DFT results

Sn3PbS4 (Pm-3m) was studied in SevenNet-l3i5 (machine-learned potential), where its volume equals 25.4 Å³/atom.

Within DFT (PBEsol), a neutral O vacancy (site 2 of 8) in CaCdBi4O12 (Pm) (36-atom cell) is found to have a mean outward shift of the defect site's first shell of neighbours of 0.099 Å and a largest shift of a host atom of 0.330 Å.

Within PET-OMAD-S (machine-learned potential), a (11-20)-oriented surface of ZrTiGe2 (R-3m) (film thickness 5.7 Å) is found to have a surface energy of 1.90 J/m2.

A (100)-oriented surface of Ga2S2Se (Imm2) (film thickness 3.7 Å) was studied in HSE06@PBE, where its ionization potential equals 6.76 eV.

V_N^{0} (next to 6 Al) in Al3InN4 (Pm-3m) (32-atom simulation cell) was studied in revPBE+D3(BJ) (remark: doubtful: the moment doesn't fit the electron count, so bands are partly filled on this k-mesh), where its net spin moment of the cell equals 0.750 μB and its largest spin moment on one atom equals 0.105 μB.

A freestanding sheet of P-AuBr (1-layer-thick film) was studied in vdW-DF-cx (remark: doubtful), where its hole mass (harmonic mean over directions) equals 0.535 m_e.

Within DFT (PBEsol), a freestanding sheet of BAs is found to have an ionization potential of 4.97 eV.

V_Si^{0} (site 1 of 2) in Ge2Si (Pmn2_1) (Ge-rich case, periodic cell with 24 atoms) was studied in PET-OMat-S (machine-learned potential), where its formation energy equals 2.48 eV.